Simulation summary

Calculations on tetragonal CoF3 in I4/mcm, #140 (element: Co) with r2SCAN+U (U by linear response) yield an E_g (r2SCAN+U, own U, V = 0) of 3.39 eV.

With r2SCAN+U (U by linear response), we obtain for monoclinic CrFeBr4 in Pc, #7 (element: Cr) an E_g (r2SCAN+U, own U, V = 0) of 3.04 eV.

Calculations on Mn2FeOF5 in P-421m (element: Mn) with r2SCAN+U (U by linear response) yield an E_g (r2SCAN+U, own U, V = 0) of 3.24 eV.

Calculations on monoclinic VCrCl4 in C2/c, #15 (element: V) with r2SCAN+U (U by linear response) yield an E_g (r2SCAN+U, own U, V = 0) of 3.69 eV.

With r2SCAN+U (U by linear response), we obtain for monoclinic MnNi2Cu2F10 in P2_1/c, #14 (element: Cu) an E_g (r2SCAN+U, own U, V = 0) of 3.65 eV.

With r2SCAN+U (U by linear response), we obtain for Mn2TaAs2F3 in Cm (element: Mn) an E_g (r2SCAN+U, own U, V = 0) of 0.75 eV.